First-principles data

With optB88-vdW//rev-vdW-DF2, we obtain for the reaction Rh(C2H4)(acac)* → Rh(acac)* + C2H4* on Rh(111) (acac: acetylacetonate) (remark: this method puts whole depositions too far uphill) a reaction energy (each species adsorbed separately) of 0.16 eV. With harmonic transition-state theory on rev-vdW-DF2, we obtain for N<sub>2</sub>H<sub>4</sub>* → NH<sub>2</sub>NH* + H* on Mo(110) precovered with 3.6 Br/nm² (slab cell with a surface area of 1.12 nm²) (remark: this method missed its lab check on clean surfaces' barriers; any barrier to entering the layer is left out) a log10 of the reaction probability per collision from the gas (300 °C, if the layer doesn't block it) of 0.0. Calculations on (CH<sub>3</sub>)<sub>3</sub>CNH<sub>2</sub>(a) → (CH<sub>3</sub>)<sub>3</sub>CNH(a) + H(a) on the Si-terminated (112) face of the tetragonal polymorph of WSi<sub>2</sub> with r2SCAN+rVV10//rev-vdW-DF2 (remark: not checked against measurements) yield a reaction energy (each species adsorbed separately) of -0.47 eV. Calculations on the gas-phase abstraction TaCl5 + SiCl3 → TaCl4 + SiCl4 with ωB97X-D3(BJ) yield a reaction entropy at 298 K and 1 bar of -3.9 J/(mol K) and a zero-point contribution to the reaction enthalpy of 1.4 kJ/mol.